DFT results

formula & symmetry & theory & remark & energy relative to the P42/nmc phase [meV/atom] \\
\hline
ZrS2 & P21/c & PET-MAD-S 1.6 (machine-learned potential) & - & -177.1 \\
zirconium diselenide & P3̄m1, No. 164 & DFT-LDA & doubtful: it includes the strain energy of another functional's geometry & -255.9 \\